Calculated properties

Crystal & Case & Method & Remark & Result \\
\hline
aqueous-phase reaction Si(OH)3-Si(GeH3)3 + H2O (Si–Si cleavage, SiGe cluster model) & 3 further explicit waters, in pure water, an alternative to the lowest path found, associative path & PBE0-D3(BJ)/SMD//B3LYP-D4 & this method missed its lab check & largest free energy barrier at 25 °C measured from the reactants or any preceding minimum 81.1 kJ/mol \\
HF/HCl-induced Si–N scission in Si(CH3)3-NHSiH3 (a cluster mimicking SiCN) in aqueous medium & 3 further explicit waters, etchant at 1 mol/L, its parts already together, direct path with no adduct & ωB97M-V/C-PCM//B3LYP-D4 & this method missed its lab check; ωB97M-V's Si-N barriers are far below those from measured etch rates & largest free energy barrier at 25 °C measured from the reactants or any preceding minimum 38.6 kJ/mol; decadic logarithm of the Eyring–Polanyi rate per bond in s⁻¹ at 25 °C with the pre-formed etchant complex at 1 mol dm⁻³ 6.0 \\
aqueous cleavage of the Si-N bond of Si(OSi(OH)3)(OH)2-NHSiH3 (a cluster model of nitride with silica on it) by HF2⁻ with NH4⁺ & 3 further explicit waters, etchant at 1 mol/L, its parts already together, associative path & LC-ωPBE-D3(BJ)/SMD//B3LYP-D4 & this method missed its lab check; ωB97M-V's Si-N barriers are far below those from measured etch rates & largest free energy barrier at 25 °C measured from the reactants or any preceding minimum 44.1 kJ/mol; decadic logarithm of the Eyring–Polanyi rate per bond in s⁻¹ at 25 °C with the pre-formed etchant complex at 1 mol dm⁻³ 5.1 \\
OH⁻-induced splitting of SiF3-OSiH3 (SiO2 model cluster) at its Si–O bond under aqueous conditions & 6 further explicit waters, etchant at 1 mol/L, an alternative to the lowest path found, associative path & PBE0-D3(BJ)/SMD//B3LYP-D4 & this method missed its lab check; rough, as a constrained structure stands in for a saddle & largest free energy barrier at 25 °C measured from the reactants or any preceding minimum 52.0 kJ/mol \\
Si–Si bond cleavage in the silicon cluster model SiH3-SiH3 by HF in water & 2 further explicit waters, etchant at 1 mol/L, associative path & r2SCAN-D4/SMD//B3LYP-D4 & this method missed its lab check & largest free energy barrier at 25 °C measured from the reactants or any preceding minimum 109.6 kJ/mol; log10 of the Eyring rate constant per bond (s⁻¹) at 25 °C and 1 M etchant -6.4 \\
F⁻-mediated Si–Si scission of SiF3-Si(SiH3)2GeH3 (a cluster representing SiGe) in aqueous medium & 3 further explicit waters, etchant at 1 mol/L, an alternative to the lowest path found, associative path & ωB97M-V/C-PCM//B3LYP-D4 & this method missed its lab check; rough, as a constrained structure stands in for a saddle & largest free energy barrier at 25 °C measured from the reactants or any preceding minimum 44.8 kJ/mol \\
hydrolysis of the Ge–O bond in the SiGe cluster model GeH2(SiH3)-OH by H2O in aqueous solution & 3 further explicit waters, in pure water, associative path & ωB97M-V/SMD//B3LYP-D4 & this method missed its lab check & largest free energy barrier at 25 °C measured from the reactants or any preceding minimum 104.3 kJ/mol; log10 of the Eyring rate constant per bond (s⁻¹) in pure water at 25 °C -5.5 \\
the aqueous oxidation of the Si-B bond of SiH2(OH)-BH3⁻ (a cluster model of boron-doped silicon) by H2O2 with NH3 & 3 further explicit waters, etchant at 1 mol/L, its parts already together, one-step oxidation & LC-ωPBE-D3(BJ)/SMD//B3LYP-D4 & this method missed its lab check & largest free energy barrier at 25 °C measured from the reactants or any preceding minimum 133.5 kJ/mol; decadic logarithm of the Eyring–Polanyi rate per bond in s⁻¹ at 25 °C with the pre-formed etchant complex at 1 mol dm⁻³ -10.6 \\
aqueous-phase reaction of the OH⁻ anion with the cyclic silicon nitride cluster Si(NH2)2NH(SiH2NH)3 that breaks the Si–N bond of Si(NH2)2-NH & 3 further explicit waters, etchant at 1 mol/L, an alternative to the lowest path found, associative path & ωB97M-V/C-PCM//B3LYP-D4 & this method missed its lab check; ωB97M-V's Si-N barriers are far below those from measured etch rates & largest free energy barrier at 25 °C measured from the reactants or any preceding minimum 88.1 kJ/mol \\
Si–Si bond scission by aqueous OH⁻ in Si(OH)3-Si(SiH3)(GeH3)2 (SiGe cluster model) & 3 further explicit waters, etchant at 1 mol/L, associative path & PBE0-D3(BJ)/SMD//B3LYP-D4 & this method missed its lab check & largest free energy barrier at 25 °C measured from the reactants or any preceding minimum 62.4 kJ/mol; log10 of the Eyring rate constant per bond (s⁻¹) at 25 °C and 1 M etchant 1.9 \\
water-phase oxidation of Si-H in the SiGe model cluster Si(GeH3)3-H by peroxyacetic acid with HF & 3 further explicit waters, etchant at 1 mol/L, its parts already together, one-step oxidation & PBE0-D3(BJ)/SMD//B3LYP-D4 & this method missed its lab check; another saddle is lower in this method & largest free energy barrier at 25 °C measured from the reactants or any preceding minimum 116.8 kJ/mol; decadic logarithm of the Eyring–Polanyi rate per bond in s⁻¹ at 25 °C with the pre-formed etchant complex at 1 mol dm⁻³ -7.7 \\
F⁻-induced Si–Si bond scission in the silicon model cluster SiF3–Si(OH)3 in water & 3 further explicit waters, etchant at 1 mol/L, an alternative to the lowest path found, associative path & LC-ωPBE-D3(BJ)/SMD//B3LYP-D4 & this method missed its lab check; rough, as a constrained structure stands in for a saddle & largest free energy barrier at 25 °C measured from the reactants or any preceding minimum 118.6 kJ/mol \\
HF2⁻-mediated Si–O bond scission in aqueous Si(OH)3-OGa(OH)2(H2O) (a molecular model of gallium silicate) & 3 further explicit waters, etchant at 1 mol/L, associative path & ωB97M-V/C-PCM//B3LYP-D4 & this method missed its lab check; the metal has fewer neighbors than in many solids, so may react far more easily than its film; the metal may hold too few waters; forms with a further bridge, which can be much lower, were left out & largest free energy barrier at 25 °C measured from the reactants or any preceding minimum 41.7 kJ/mol; log10 of the Eyring rate constant per bond (s⁻¹) at 25 °C and 1 M etchant 5.5 \\
cleavage of the Sn–O bond in the tin-oxo resist model cluster Sn(OH)3-OSn(OH)2CH3 by aqueous HF & 3 further explicit waters, etchant at 1 mol/L, an alternative to the lowest path found, a path on which the metal first binds the new group & ωB97M-V/C-PCM//B3LYP-D4 & this method missed its lab check; the metal has fewer neighbors than in many solids, so may react far more easily than its film; the metal may hold too few waters; ωB97M-V's barriers on metals are below measured ones; forms with a further bridge, which can be much lower, were left out & largest free energy barrier at 25 °C measured from the reactants or any preceding minimum 37.0 kJ/mol \\
the aqueous cleavage of the Al-N bond of Al(NH2)2(NH3)-NHAl(NH2)2(NH3) (a cluster model of AlN) by HF2⁻ & 3 further explicit waters, etchant at 1 mol/L, a path on which the metal first binds the new group & r2SCAN-D4/SMD//B3LYP-D4 & this method missed its lab check; the metal has fewer neighbors than in many solids, so may react far more easily than its film; the metal may hold too few waters; ωB97M-V's barriers on metals are below measured ones; forms with a further bridge, which can be much lower, were left out & largest free energy barrier at 25 °C measured from the reactants or any preceding minimum 45.3 kJ/mol; log10 of the Eyring rate constant per bond (s⁻¹) at 25 °C and 1 M etchant 4.9 \\
acidic Si–N hydrolysis (cluster: SiF3-N(CH3)SiH3, model for: SiCN, etchant: aq. H3O⁺) & 3 further explicit waters, etchant at 1 mol/L, associative path & r2SCAN-D4/SMD//B3LYP-D4 & this method missed its lab check; ωB97M-V's Si-N barriers are far below those from measured etch rates & largest free energy barrier at 25 °C measured from the reactants or any preceding minimum 56.7 kJ/mol; log10 of the Eyring rate constant per bond (s⁻¹) at 25 °C and 1 M etchant 2.9 \\
wet-etch cleavage of the Si-O bond of Si(CF3)(OH)2-OSiH3 by OH⁻ in water (cluster stand-in for a low-k film or silane monolayer) & 3 further explicit waters, etchant at 1 mol/L, associative path & LC-ωPBE-D3(BJ)/SMD//B3LYP-D4 & this method missed its lab check & largest free energy barrier at 25 °C measured from the reactants or any preceding minimum 49.1 kJ/mol; log10 of the Eyring rate constant per bond (s⁻¹) at 25 °C and 1 M etchant 4.2 \\
NH3-assisted Sn-O hydrolysis step in aqueous etching of SnO2 (modeled by the Sn(OH)3-OSn(OH)3 cluster) & 3 further explicit waters, etchant at 1 mol/L, hydrolysis & r2SCAN-D4/SMD//B3LYP-D4 & this method missed its lab check; the metal has fewer neighbors than in many solids, so may react far more easily than its film; the metal may hold too few waters; ωB97M-V's barriers on metals are below measured ones; forms with a further bridge, which can be much lower, were left out & largest free energy barrier at 25 °C measured from the reactants or any preceding minimum 48.1 kJ/mol; log10 of the Eyring rate constant per bond (s⁻¹) at 25 °C and 1 M etchant 4.4 \\
N(CH3)4⁺-assisted Si–Ge cleavage by aqueous OH⁻ in the Si(OH)3-GeH3 model of SiGe & 3 further explicit waters, etchant at 1 mol/L, its parts already together, associative path & r2SCAN-D4/SMD//B3LYP-D4 & this method missed its lab check; ωB97M-V's barriers for Ge and SiGe are far above those from measured etch rates & largest free energy barrier at 25 °C measured from the reactants or any preceding minimum 60.0 kJ/mol; decadic logarithm of the Eyring–Polanyi rate per bond in s⁻¹ at 25 °C with the pre-formed etchant complex at 1 mol dm⁻³ 2.3 \\
the aqueous cleavage of the Si-O bond of SiF-O at a corner of the prism Si6O9, on the edge between its two triangles, whose other corners bear H (a cluster model of SiO2) by F⁻ & 3 further explicit waters, etchant at 1 mol/L, associative path & r2SCAN-D4/SMD//B3LYP-D4 & this method missed its lab check & largest free energy barrier at 25 °C measured from the reactants or any preceding minimum 39.6 kJ/mol; log10 of the Eyring rate constant per bond (s⁻¹) at 25 °C and 1 M etchant 5.9 \\
aqueous oxidation of the Si-Sb bond of Si(OH)3-SbH2 (a cluster model of antimony-doped silicon) by peracetic acid & 3 further explicit waters, etchant at 1 mol/L, one-step oxidation & LC-ωPBE-D3(BJ)/SMD//B3LYP-D4 & this method missed its lab check & largest free energy barrier at 25 °C measured from the reactants or any preceding minimum 77.7 kJ/mol; log10 of the Eyring rate constant per bond (s⁻¹) at 25 °C and 1 M etchant -0.8 \\
aqueous oxidation of the Si-As bond of SiH2(OH)-AsH2 (a cluster model of arsenic-doped silicon) by H2O2 with HCl & 3 further explicit waters, etchant at 1 mol/L, its parts already together, multistep oxidation & PBE0-D3(BJ)/SMD//B3LYP-D4 & this method missed its lab check & largest free energy barrier at 25 °C measured from the reactants or any preceding minimum 76.8 kJ/mol; decadic logarithm of the Eyring–Polanyi rate per bond in s⁻¹ at 25 °C with the pre-formed etchant complex at 1 mol dm⁻³ -0.7 \\
oxidation of the Ge-Ge bond in the SiGe cluster model Ge(GeH3)(SiH3)(OH)-GeH3 by aqueous H2O2 & 3 further explicit waters, etchant at 1 mol/L, one-step oxidation & LC-ωPBE-D3(BJ)/SMD//B3LYP-D4 & this method missed its lab check; a lower path may exist; ωB97M-V's barriers for Ge and SiGe are far above those from measured etch rates & largest free energy barrier at 25 °C measured from the reactants or any preceding minimum 172.5 kJ/mol; log10 of the Eyring rate constant per bond (s⁻¹) at 25 °C and 1 M etchant -17.4 \\
aqueous SiH2(GeH3)-OH + HF reaction (Si–O cleavage, SiGe cluster model) & 3 further explicit waters, etchant at 1 mol/L, associative path & DLPNO-CCSD(T)/CBS//B3LYP-D4 plus ωB97M-V/SMD solvation & this method missed its lab check & largest free energy barrier at 25 °C measured from the reactants or any preceding minimum 71.2 kJ/mol; log10 of the Eyring rate constant per bond (s⁻¹) at 25 °C and 1 M etchant 0.3 \\
F⁻-induced Si–Si bond scission in the silicon model cluster Si(SiH3)(OH)2–SiH3 in water & 6 further explicit waters, etchant at 1 mol/L, associative path & ωB97M-V/C-PCM//B3LYP-D4 & this method missed its lab check & largest free energy barrier at 25 °C measured from the reactants or any preceding minimum 31.5 kJ/mol; log10 of the Eyring rate constant per bond (s⁻¹) at 25 °C and 1 M etchant 7.3 \\
aqueous TaO(OH)2-OTaO(OH)2 + H3PO4 reaction (Ta–O cleavage, Ta2O5 cluster model) & 6 further explicit waters, etchant at 1 mol/L, a path on which the metal first binds the new group & PBE0-D3(BJ)/SMD//B3LYP-D4 & this method missed its lab check; the metal has fewer neighbors than in many solids, so may react far more easily than its film; the metal may hold too few waters; ωB97M-V's barriers on metals are below measured ones; forms with a further bridge, which can be much lower, were left out & largest free energy barrier at 25 °C measured from the reactants or any preceding minimum 67.3 kJ/mol; log10 of the Eyring rate constant per bond (s⁻¹) at 25 °C and 1 M etchant 1.0 \\
aqueous cleavage of the Si-Si bond of SiH(OSiH3)2-SiH3 (a cluster model of silicon's native oxide) by water (helped by H3PO4) & 3 further explicit waters, etchant at 1 mol/L, associative path & ωB97M-V/C-PCM//B3LYP-D4 & this method missed its lab check & largest free energy barrier at 25 °C measured from the reactants or any preceding minimum 118.6 kJ/mol; log10 of the Eyring rate constant per bond (s⁻¹) at 25 °C and 1 M etchant -8.0 \\
Si(OSiH3)2(OH)-CH3 + H2O2 reaction in water (Si–C bond oxidation, low-k OSG cluster model) & 3 further explicit waters, etchant at 1 mol/L, multistep oxidation & LC-ωPBE-D3(BJ)/SMD//B3LYP-D4 & this method missed its lab check & largest free energy barrier at 25 °C measured from the reactants or any preceding minimum 199.8 kJ/mol; log10 of the Eyring rate constant per bond (s⁻¹) at 25 °C and 1 M etchant -22.2 \\
acidic Ge–Si hydrolysis (cluster: GeH(OH)2-SiH3, model for: SiGe, etchant: aq. H3O⁺) & 3 further explicit waters, etchant at 1 mol/L, an alternative to the lowest path found, direct path with no adduct & ωB97M-V/C-PCM//B3LYP-D4 & this method missed its lab check; probably too high, as the hydronium must stay beside the bond; ωB97M-V's barriers for Ge and SiGe are far above those from measured etch rates & largest free energy barrier at 25 °C measured from the reactants or any preceding minimum 215.6 kJ/mol \\
aqueous-phase oxidation of In(OH)2(H2O)-PH2 (a model cluster for InP) with Br2 at the In-P bond & 3 further explicit waters, etchant at 1 mol/L, an alternative to the lowest path found, multistep oxidation & ωB97M-V/SMD//B3LYP-D4 & this method missed its lab check; rough, as a constrained structure stands in for a saddle; the metal has fewer neighbors than in many solids, so may react far more easily than its film; the metal may hold too few waters; ωB97M-V's barriers on metals are below measured ones & largest free energy barrier at 25 °C measured from the reactants or any preceding minimum 13.1 kJ/mol \\
acidic Si–Ge hydrolysis (cluster: SiH(OH)2-GeH3, model for: SiGe, etchant: aq. H3O⁺) & 3 further explicit waters, etchant at 1 mol/L, direct path with no adduct & LC-ωPBE-D3(BJ)/SMD//B3LYP-D4 & this method missed its lab check; probably too high, as the hydronium must stay beside the bond; ωB97M-V's barriers for Ge and SiGe are far above those from measured etch rates & largest free energy barrier at 25 °C measured from the reactants or any preceding minimum 139.6 kJ/mol; log10 of the Eyring rate constant per bond (s⁻¹) at 25 °C and 1 M etchant -11.7 \\
aqueous Ga(OH)2(H2O)-AsH2 + HF reaction (Ga–As cleavage, GaAs cluster model) & 6 further explicit waters, etchant at 1 mol/L, an alternative to the lowest path found, a path on which the metal first binds the new group & LC-ωPBE-D3(BJ)/SMD//B3LYP-D4 & this method missed its lab check; the metal has fewer neighbors than in many solids, so may react far more easily than its film; the metal may hold too few waters; ωB97M-V's barriers on metals are below measured ones & largest free energy barrier at 25 °C measured from the reactants or any preceding minimum 65.5 kJ/mol \\